First-principles data

r2SCAN+rVV10 gives a free-standing (-201) film of 6 cation layers cut from θ (C2/m) Al2O3 (indexed on a 11.8 × 2.9 × 5.6 Å cell, 2×1 cell, with 2 H2O taken up on each face per 41 Å² cell) (remark: not checked against measurements) a layer-averaged cation Bader charge (cation layer 1 from the surface, mean of top and bottom) of 2.50 e, a layer-averaged cation Bader charge (cation layer 2 from the surface, mean of top and bottom) of 2.50 e and a layer-averaged cation Bader charge (cation layer 3 from the surface, mean of top and bottom) of 2.50 e. r2SCAN+rVV10 predicts that a free-standing (0001) film of 6 cation layers cut from wurtzite (P63mc) GaN (2×2 cell, with 2 × (Cl⁻ added on the positive face and H⁺ added on the negative face) per 35 Å² cell) (remark: not checked against measurements) has a ⟨q<sub>Bader</sub>⟩ of cations in cation layer 1 (numbered from the surface that P points to) of 1.60 e, a ⟨q<sub>Bader</sub>⟩ of cations in cation layer 2 (numbered from the surface that P points to) of 1.62 e, a ⟨q<sub>Bader</sub>⟩ of cations in cation layer 3 (numbered from the surface that P points to) of 1.63 e, a ⟨q<sub>Bader</sub>⟩ of cations in cation layer 4 (numbered from the surface that P points to) of 1.63 e, a ⟨q<sub>Bader</sub>⟩ of cations in cation layer 5 (numbered from the surface that P points to) of 1.63 e and a ⟨q<sub>Bader</sub>⟩ of cations in cation layer 6 (numbered from the surface that P points to) of 1.64 e. r2SCAN+rVV10 gives a substrate-free film of 6 cation layers cut parallel to (0001) from a wurtzite-type ZnO crystal (P63mc) (2×2 cell, 1 O²⁻ added on the positive face and 1 O²⁻ removed from the negative face per 36 Å² cell) (remark: not checked against measurements) a ⟨q<sub>Bader</sub>⟩ of cations in cation layer 1 (numbered from the surface that P points to) of 1.24 e, a ⟨q<sub>Bader</sub>⟩ of cations in cation layer 2 (numbered from the surface that P points to) of 1.26 e, a ⟨q<sub>Bader</sub>⟩ of cations in cation layer 3 (numbered from the surface that P points to) of 1.27 e, a ⟨q<sub>Bader</sub>⟩ of cations in cation layer 4 (numbered from the surface that P points to) of 1.27 e, a ⟨q<sub>Bader</sub>⟩ of cations in cation layer 5 (numbered from the surface that P points to) of 1.27 e and a ⟨q<sub>Bader</sub>⟩ of cations in cation layer 6 (numbered from the surface that P points to) of 1.21 e. r2SCAN+rVV10 gives a free-standing (110)-cut membrane of rutile-structured SnO<sub>2</sub> (P42/mnm) comprising 4 cationic layers (p(2×1), both faces with 1 O replaced by 2 Cl apiece, per 43 Å² cell) (remark: not checked against measurements) a layer-averaged cation Bader charge (cation layer 1 from the surface, mean of top and bottom) of 2.51 e and a layer-averaged cation Bader charge (cation layer 2 from the surface, mean of top and bottom) of 2.60 e.